Calculated properties

Task: estimate the PBE0-D3(BJ)//ωB97X-D3(BJ) result for dissociative ionization of gaseous AlCl₃(C₂H₄) into AlCl₂(C₂H₄) + Cl⁺ + 2 e⁻ by electron impact (remark: not checked against measurements).
Answer: thermochemical onset at 0 K 17.22 eV

Q: What does r2SCAN molecular dynamics give for the recoil ejection of O(CH3) from the surface of α-cristobalite SiO2(101) with 4.9 OCH3 per nm² (recoil: 7.224 eV to whole O(CH₃), direction: outward normal, surface attachment: 1 O-Si bond, depth of group's O below highest atom: 1.83 Å, cell: 1.63 nm², temperature: 0 K, one trajectory)?
A: The potential energy change at 177.69 fs is 6.17 eV.